Calculated properties

PBE0-D3(BJ)//ωB97X-D3(BJ) run on gaseous CoH(iPr-amd), name: (N,N'-diisopropylacetamidinato)hydridocobalt (remark: not checked against measurements; not a one-electron transition, so may not be a spectrum's first strong band) finished: ionisation energy (vertical) = 7.29 eV
r²SCAN-D4//ωB97X-D3(BJ) run on gaseous TiCl3(Me-amd), name: trichloro(N,N'-dimethylacetamidinato)titanium (remark: not checked against measurements) finished: ionisation energy (vertical) = 8.44 eV, adiabatic ionisation energy = 7.93 eV, vertical EA = 1.26 eV, adiabatic electron affinity = 1.73 eV, vertical electron detachment energy of the anion = 2.12 eV
B2GP-PLYP-D3(BJ)//ωB97X-D3(BJ) run on gaseous Ti(CH2tBu)Cl3, name: trichloro(neopentyl)titanium (remark: not checked against measurements) finished: ionisation energy (vertical) = 9.70 eV, vertical EA = 1.59 eV, adiabatic electron affinity = 2.11 eV, vertical electron detachment energy of the anion = 2.49 eV
PBE0-D3(BJ)//ωB97X-D3(BJ) run on gaseous Cr(CO)5(NCMe), name: (acetonitrile)pentacarbonylchromium (remark: not checked against measurements; the double hybrid and the other functionals disagree) finished: ionisation energy (vertical) = 7.35 eV, adiabatic ionisation energy = 7.09 eV
CCSD(T)//ωB97X-D3(BJ) run on gaseous ZnMe2(NHMe2), name: (dimethylamine)dimethylzinc (remark: not checked against measurements) finished: ionisation energy (vertical) = 8.59 eV, adiabatic ionisation energy = 7.57 eV
CCSD(T)//ωB97X-D3(BJ) run on gaseous BMe2(NHtBu), name: (tert-butylamino)dimethylborane finished: ionisation energy (vertical) = 9.41 eV
CCSD(T)//ωB97X-D3(BJ) run on gaseous SiBr(NMe2)2, name: bromobis(dimethylamido)silicon (remark: not checked against measurements) finished: ionisation energy (vertical) = 7.06 eV, adiabatic ionisation energy = 5.73 eV, vertical EA = 0.83 eV, adiabatic electron affinity = 1.81 eV, vertical electron detachment energy of the anion = 2.80 eV
B2GP-PLYP-D3(BJ)//ωB97X-D3(BJ) run on gaseous LaH(iPr)2, name: hydridodiisopropyllanthanum (remark: not checked against measurements) finished: ionisation energy (vertical) = 7.02 eV, adiabatic ionisation energy = 6.38 eV, vertical EA = 0.12 eV, adiabatic electron affinity (AEA) for forming the rearranged anion = 0.38 eV, E(neutral) − E(anion) at the rearranged anion geometry = 0.56 eV
B2GP-PLYP-D3(BJ)//ωB97X-D3(BJ) run on gaseous W(C2Me2)(CO)5, name: (2-butyne)pentacarbonyltungsten (remark: not checked against measurements) finished: ionisation energy (vertical) = 7.43 eV, adiabatic ionisation energy = 7.21 eV, AEA (anion consists of loosely bound fragments) = 0.87 eV, VDE (fragmented anion, loosely held together) = 1.87 eV
ωB97M-V//ωB97X-D3(BJ) run on gaseous SeH(OSiMe3), name: hydrido(trimethylsiloxo)selenium (remark: not checked against measurements) finished: ionisation energy (vertical) = 8.84 eV, adiabatic ionisation energy = 8.24 eV, adiabatic electron affinity = 0.96 eV
CCSD(T)//ωB97X-D3(BJ) run on gaseous GeCl3(SMe), name: trichloro(methanethiolato)germane (remark: not checked against measurements) finished: ionisation energy (vertical) = 9.90 eV, adiabatic ionisation energy = 9.46 eV, vertical EA = 0.28 eV, adiabatic electron affinity = 1.47 eV, vertical electron detachment energy of the anion = 3.19 eV